Computed values

* Ru3CoAl4 (Im-3m): r2SCAN shear modulus (Hill average) 118.4 GPa, Young's modulus (Hill average) 299.8 GPa, energy of mixing from AlRu and AlCo in the Pm-3m structure 0.890 meV/atom, Poisson's ratio (Hill average) 0.266, longitudinal speed of sound in a polycrystal 6.995 km/s, transverse speed of sound in a polycrystal 3.949 km/s
* VNbN2 (P-6m2): PBE lattice constant a 2.866 Å, lattice constant c 5.532 Å, density 7.250 g/cm³, mean distance to the nearest neighbour 2.131 Å, shortest distance between two atoms 2.105 Å
* hexagonal Gd2O3 (P-3m1), (0001) surface, 17.5 Å film: PBEsol electron affinity 2.85 eV; vs experimental value: Gd2O3 (Ia-3): electron affinity = 2.5 eV
* AgSrAs(11-20) surface (P6_3/mmc), thickness t = 8.9 Å: PET-OMat-S (machine-learned potential) surface energy 0.73 J/m2